Calculated properties

formula; case; theory; outward z-displacement of CH3 at time 6.97 fs [Å]; outward z-displacement of CH3 at time 16.66 fs [Å]; outward z-displacement of CH3 at time 28.66 fs [Å]; outward z-displacement of CH3 at time 48.16 fs [Å]
α-cristobalite SiO2(101) with 4.9 Si-CH3 per nm²; recoil ejection of CH3 from the surface, individual trajectory after a 4.817 eV surface-normal kick toward the vacuum on CH3 as a whole, linked to the slab by 1 C–Si bond, its C located 0.70 Å below the uppermost atom, 1.63 nm² cell at 0 K; r2SCAN molecular dynamics; 0.520; 1.07; 1.52; 2.01